Simulation summary

When ordered Zn$_{0.25}$Mg$_{0.75}$S$_{0.75}$Se$_{0.25}$ [R3m] is calculated with PBEsol (remark: without LO-TO splitting), the highest optical phonon frequency at Γ is 389 cm⁻¹.